DFT results

Mg3HgTe4 in P-43m, #215 by HSE06 -> lowest optical phonon at the zone centre (negative if imaginary) 35.61 cm⁻¹
HfZr2GeC4 in P3m1, #156 by PET-OMAD-S (machine-learned potential) -> lowest optical phonon at the zone centre (negative if imaginary) 51.96 cm⁻¹, mean lattice thermal conductivity at 300 K 29.95 W/(m K), lattice thermal conductivity across the c axis at 300 K 37.73 W/(m K), lattice thermal conductivity along the c axis at 300 K 14.41 W/(m K), mean lattice thermal conductivity at 300 K with a single isotope of each element 34.37 W/(m K)